{"compound": "Mg₂SrSb₂", "space_group": "No. 164", "system": "on the lattice of CaMg2Sb2", "method": "r²SCAN", "hole conductivity effective mass (directional harmonic mean) [m0]": 0.256}
{"compound": "half-Heusler ZnLiP", "system": "at 12 GPa", "method": "r²SCAN", "hole conductivity effective mass (directional harmonic mean) [m0]": 0.243}
{"compound": "TiSiC₂", "space_group": "No. 156", "method": "TPSS", "hole conductivity effective mass (directional harmonic mean) [m0]": 0.378}
{"compound": "CaF2", "space_group": "Fm-3m", "method": "GGA-PBEsol", "hole conductivity effective mass (directional harmonic mean) [m0]": 1.899}
{"compound": "InAlSb₂", "space_group": "No. 115", "method": "GGA-PBE", "remark": "doubtful: the gap is so narrow that the bands may be inverted", "hole conductivity effective mass (directional harmonic mean) [m0]": 0.055}
{"compound": "Mg₂BaSb₂", "space_group": "No. 164", "system": "at 4.5 GPa", "method": "GGA-PBEsol", "hole conductivity effective mass (directional harmonic mean) [m0]": 0.230}
{"compound": "InBPSb", "space_group": "No. 160", "system": "+1.5% biaxial strain in the (0001) plane", "method": "GGA-PBE", "hole conductivity effective mass (directional harmonic mean) [m0]": 0.149}
{"compound": "AlScN₂", "space_group": "No. 166", "system": "-0.8% biaxial strain in the (0001) plane", "method": "DFT-LDA", "hole conductivity effective mass (directional harmonic mean) [m0]": 0.485, "strain energy [meV atom⁻¹]": 2.270, "average in-plane stress (tensile positive) [GPa]": -4.887}
{"compound": "antifluorite Rb₂S", "space_group": "No. 225", "system": "+0.75% uniaxial strain along [001]", "method": "PW91", "remark": "doubtful", "hole conductivity effective mass (directional harmonic mean) [m0]": 2.748}
{"compound": "rock-salt PbSe", "system": "+2.25% biaxial strain in the (001) plane, other dimensions held", "method": "GGA-PBEsol", "hole conductivity effective mass (directional harmonic mean) [m0]": 0.115, "strain energy [meV atom⁻¹]": 12.15, "average in-plane stress (tensile positive) [GPa]": 2.891, "measured": "unstrained PbSe (Fm-3m): hole mass = 0.34 m_e (300 K)"}
{"compound": "β-cristobalite SiO₂", "space_group": "No. 122", "system": "at 4 GPa", "method": "GGA-PBEsol", "remark": "doubtful", "hole conductivity effective mass (directional harmonic mean) [m0]": 5.129}
{"compound": "sphalerite ZnTe", "system": "at 1 GPa", "method": "GLLB-SC", "hole conductivity effective mass (directional harmonic mean) [m0]": 0.215, "measured": "ZnTe (zincblende, F-43m) at ambient pressure: hole mass = 0.65 m_e"}